| Crystal | Space group | Case | Functional | Remark | Result |
|---|---|---|---|---|---|
| Ag3SbF12 | P-1 | Cl substitutional on F (Cl_{F}) (site 2 of 6), 1 in 24 | PBEsol | - | substitution energy E_sub 0.97 eV |
| AgF2H | R-3m | (11-20) facet, 3.7 Å film | r²SCAN | - | E_surf 0.23 J/m2 |
| VIrAl2 | Fm-3m | (110) surface, 4.3 Å film | PBEsol+SOC | - | E_surf 2.15 J/m2 |
| cubic perovskite strontium nickelate | - | neutral Sr-site vacancy (V_{Sr}), 40-atom cell | r²SCAN | - | average nearest-neighbor outward relaxation at the defect site 0.140 angstrom; largest host-atom relaxation distance 0.140 angstrom |
| SrCaNiZn | R3m | (11-20) facet, 6.3 Å film | r2SCAN+rVV10 | - | electron work function 3.05 eV |
| InGaAl2P4 | Pmm2 | neutral In on the Ga site (In_{Ga}), 64-atom cell, from the pure elements | r²SCAN | - | formation energy E_f 0.39 eV |
| GaAl6As6Sb | Cm | neutral As-site vacancy (V_{As}) (site 3 of 6), 42-atom cell, from the pure elements | vdW-DF2 | doubtful: it includes the strain energy of another functional's geometry | formation energy E_f 3.33 eV |
| Y4N2STe2 | C2/m | (010) facet, 7.9 Å film | PBEsol | - | E_surf 1.03 J/m2 |
| ScZr2N3 | - | (10-10) film, about 11 Å thick ({211} on the underlying cubic axes) | LDA | - | DOS within ~0.2 eV of EF 0.404 states/eV per atom |
| TaFeP | Pnma | - | PBEsol | - | DOS within ~0.4 eV of EF 0.437 states/eV per atom |
| Ag2In3 | C2/m | (100) facet, 9.0 Å film | HSE06 | - | electron work function 4.21 eV |
| NbPt2 | I4/mmm | (110) facet, 7.2 Å film | HSE06 | - | DOS within ~0.2 eV of EF 0.476 states/eV per atom |
| BaGa4 | I4/mmm | (100) facet, 13.6 Å film | r2SCAN+SOC | doubtful | DOS within ~0.2 eV of EF 0.423 states/eV per atom |
| TaMoIr4Co2 | Pm | - | BLYP | - | DOS within ~0.4 eV of EF 0.711 states/eV per atom |
| Pd3Au4 | Immm | (010) facet, 5.9 Å film | r2SCAN+SOC | doubtful: it includes the strain energy of another functional's geometry | E_surf 1.53 J/m2 |
| zinc metastannate | R-3c | - | HSE06 | - | strong-absorption edge at α = 10 × 10⁴ cm⁻¹ 4.738 eV; reflectivity R(λ = 589 nm) 9.975 %; real part of the complex refractive index at 589 nm 1.923; imaginary refractive index (589 nm) 0.000; real part of the complex refractive index at 193 nm 2.110; imaginary refractive index (193 nm) 0.292 |